| crystal | system | theory | remark | result |
|---|---|---|---|---|
| W(CO)6 adsorbed on germanium (100)-(2×1) with one OH and one H on every dimer, the OH groups lined up on the same side of the row | coverage 0.78 per nm², intact | rev-vdW-DF2//r²SCAN+rVV10 | not checked against measurements | E_slab+ads − E_slab − E_ads,free -0.46 eV |
| SiMe2(NMe2)2 adsorbed on fluorinated anatase TiO2(101), with 5.2 terminal F and 5.2 bridging F per nm² | coverage 0.86 per nm², intact | r²SCAN+rVV10 | not checked against measurements; the gap nearly closes, so it's sensitive to the cell and method | E_slab+ads − E_slab − E_ads,free -1.05 eV |
| SiCl2F2 on F-precovered (12.3 F/nm²) Ru/Si-terminated CsCl-type RuSi(110) | 0.97 nm² cell | r²SCAN+rVV10//rev-vdW-DF2 | the same calculation in rev-vdW-DF2 missed its lab check on clean surfaces; the surface itself rearranges; the layer rearranges into a lower form than its reference; the layer has a lower arrangement that the search missed; may include a further rebuilding of the surface | chemisorption or physisorption energy (negative if bound) -0.54 eV; change in adsorbate binding energy from the clean surface (positive = weakened, negative = strengthened) -0.12 eV |
| CH3N(CH3)CH2C(CH3)O adsorbed on η2-CuAl(001) terminated by Al and Cu (axes b < c < a) | - | optB88-vdW//rev-vdW-DF2 | the same calculation in rev-vdW-DF2 missed its lab check | chemisorption or physisorption energy (negative if bound) -3.01 eV; energy of formation from CH4(g), H2O(g), NH3(g) and H2(g) 2.33 eV |
| BCl3 adsorbed at the bare (001) face of monoclinic WO3 | coverage 0.92 per nm², intact | RPBE-D3//r²SCAN+rVV10 | not checked against measurements | E_slab+ads − E_slab − E_ads,free -0.40 eV |
| Si2Cl6/C6H6-covered tetragonal MoSi2(112) (Si-terminated, 1.8 C6H6/nm²) | 1.65 nm² cell | rev-vdW-DF2 | this method missed its lab check on clean surfaces | chemisorption or physisorption energy (negative if bound) -0.74 eV |
| W(CO)6(ads) on clean Pd(111) | coverage 0.95 per nm², intact | rev-vdW-DF2 | the same calculation in r2SCAN+rVV10 missed its lab check; at best metastable, as a reacted form is lower in r2SCAN+rVV10 | E_slab+ads − E_slab − E_ads,free -2.16 eV |
| adsorbed CH3CH2OH on Ir(111) with preadsorbed CO at 7.8 per nm² | 1.03 nm² cell | optB88-vdW//rev-vdW-DF2 | the same calculation in rev-vdW-DF2 missed its lab check on clean surfaces; the layer rearranges into a higher form than its reference, and a lower one may exist | chemisorption or physisorption energy (negative if bound) -0.64 eV; change in adsorbate binding energy from the clean surface (positive = weakened, negative = strengthened) 0.19 eV |
| Al(C2H5)3 adsorbed on Al-terminated RuAl(100) precovered with 2.5 Me-amd per nm² | 1.61 nm² cell, Me-amd: N,N'-dimethylacetamidinate | rev-vdW-DF2 | this method missed its lab check on clean surfaces | chemisorption or physisorption energy (negative if bound) -0.98 eV |
| MoO2Br2 adsorbed on Mo(321) with an O precoverage of 10.8 nm⁻² | 1.11 nm² cell | rev-vdW-DF2 | this method missed its lab check on clean surfaces; the layer rearranges into a higher form than its reference, and a lower one may exist | chemisorption or physisorption energy (negative if bound) -3.41 eV |
| adsorbed NO on Me-amd-precovered (2.5 nm⁻²) Rh(111) | 1.57 nm² cell, Me-amd: N,N'-dimethylacetamidinate | rev-vdW-DF2 | this method missed its lab check on clean surfaces | chemisorption or physisorption energy (negative if bound) -2.91 eV |
| WO2Cl2 on Si-terminated tetragonal WSi2(112) with 12.9 preadsorbed O atoms per nm² | 1.24 nm² cell | r²SCAN+rVV10//rev-vdW-DF2 | the same calculation in rev-vdW-DF2 missed its lab check on clean surfaces; the surface itself rearranges; an adsorbed state may be short-lived; it may split as it lands; may include a further rebuilding of the surface | chemisorption or physisorption energy (negative if bound) -1.30 eV |
| MeOH adsorbed on bare zinc-blende ZnS(110) | coverage 0.82 per nm², intact | r²SCAN+rVV10 | this method missed its lab check | E_slab+ads − E_slab − E_ads,free -1.03 eV |
| MoCl5 on the clean bixbyite In2O3(111) surface | coverage 0.56 per nm², intact | RPBE-D3//r²SCAN+rVV10 | not checked against measurements; partly dissociated, with a bond stretched by over 18%; at best metastable, as a reacted form is lower in r2SCAN+rVV10; a bond of the surface opens | E_slab+ads − E_slab − E_ads,free -2.54 eV |
| CH3CH(CH3)NCHCH3 adsorbed on the Co/Si-terminated CoSi2(110) surface | - | optB88-vdW//rev-vdW-DF2 | the same calculation in rev-vdW-DF2 missed its lab check | chemisorption or physisorption energy (negative if bound) -1.84 eV; formation energy (gas-phase references: CH4, NH3, H2) 2.64 eV |
| Al(C2H5)3 adsorbed on Al-terminated NiAl(100) | - | optB88-vdW//rev-vdW-DF2 | the same calculation in rev-vdW-DF2 missed its lab check; some starts fell apart, so it may be short-lived | chemisorption or physisorption energy (negative if bound) -1.53 eV; formation energy, ΔE_form, using solid Al, CH4 gas and H2 gas as references 2.67 eV |
| I adatom on Ru(0001) already carrying 6.9 Cl atoms/nm² | 1.02 nm² cell | rev-vdW-DF2 | this method missed its lab check on clean surfaces | chemisorption or physisorption energy (negative if bound) -2.37 eV; change in adsorbate binding energy from the clean surface (positive = weakened, negative = strengthened) 1.33 eV |
| H2O2 adsorbed on Si(110), with one H on each top Si atom | coverage 0.80 per nm², intact | RPBE-D3//r²SCAN+rVV10 | not checked against measurements; at best metastable, as a reacted form is lower in r2SCAN+rVV10 | E_slab+ads − E_slab − E_ads,free -0.18 eV |
| SiCl2 adsorbed on a silicon-terminated Mo3Si(110) slab precovered with 14.8 fluorine atoms per nm² | 1.35 nm² cell | r²SCAN+rVV10//rev-vdW-DF2 | the same calculation in rev-vdW-DF2 missed its lab check on clean surfaces; the surface itself rearranges; the layer rearranges into a lower form than its reference; the layer has a lower arrangement that the search missed; may include a further rebuilding of the surface | chemisorption or physisorption energy (negative if bound) -1.96 eV |
| ZrCl4 adsorbed on hydroxylated tetragonal SrTiO3(001), SrO-ended, with 3.3 OH that bridge two Sr and 3.3 lattice OH per nm² | coverage 0.83 per nm², intact | rev-vdW-DF2//r²SCAN+rVV10 | not checked against measurements; the real surface's reconstruction is left out; the surface is metastable, as it has a lower form; a bond of the surface opens | E_slab+ads − E_slab − E_ads,free -3.56 eV |
| PH3 on the AlN(0001) surface with three F atoms per four top-layer Al | coverage 1.00 per nm², intact | ωB97M-V//r²SCAN+rVV10 | not checked against measurements; the slab has an unscreened polarization field; a bond of the surface opens | E_slab+ads − E_slab − E_ads,free -1.67 eV |
| Ti(OiPr)4 adsorbed on bare wurtzite ZnO(10-10) | coverage 0.54 per nm², intact | r²SCAN+rVV10 | not checked against measurements | E_slab+ads − E_slab − E_ads,free -3.71 eV |
| Cl adsorbed as a single atom on CoAl(110) with Al/Co termination and 3.3 CH3CH(CH2)CH3 units per nm² preadsorbed | 0.91 nm² cell | rev-vdW-DF2 | this method missed its lab check on clean surfaces | chemisorption or physisorption energy (negative if bound) -3.94 eV; change in adsorbate binding energy from the clean surface (positive = weakened, negative = strengthened) -0.13 eV |
| SiH3CH3 adsorbed on Co/Si-terminated CoSi(100) precovered with 13.7 Si per nm² | 1.17 nm² cell | r²SCAN+rVV10//rev-vdW-DF2 | the same calculation in rev-vdW-DF2 missed its lab check on clean surfaces; the slab's lower magnetic state isn't used | chemisorption or physisorption energy (negative if bound) -0.33 eV |